compound  space group  case  method  remark  surface energy γ [J/m²]
Heusler AlCo2Zr  -  (110) face, 10.6 Å slab  HSE06  doubtful: it includes the strain energy of another functional's geometry  2.04
Sn2Pd3Au2  C2/m, no. 12  (100) face, 9.0 Å slab  SOGGA  doubtful: it includes the strain energy of another functional's geometry  1.51